Computed values

compound & theory & remark & result \\
\hline
V(110) on HfO2(210) (polar orthorhombic hafnia structure) & r2SCAN+rVV10 with HSE06 band edges & - & Schottky barrier Φ$_n$ 1.67 eV \\
C15 YRh$_2$(111) deposited on cubic InSb(111)A & r2SCAN+rVV10 & - & minimum atom–atom distance between film and substrate 2.62 Å; interface dipole (ID) -0.79 eV \\
Pm-3m Pd3Sn(100) on F-43m GaSb(100) & r2SCAN+rVV10 with HSE06 band edges & this method failed a lab check: a barrier's change between two metals on one substrate & Schottky barrier Φ$_n$ 0.71 eV; Schottky barrier Φ$_p$ -0.10 eV \\
F-43m GaSb(111)A on P-3c1 Mg4Ta2O9(0001) & r2SCAN+rVV10 with HSE06 band edges & - & valence band lineup (GaSb measured from Mg$_4$Ta$_2$O$_9$) 3.72 eV; conduction band lineup (GaSb measured from Mg$_4$Ta$_2$O$_9$) -1.55 eV \\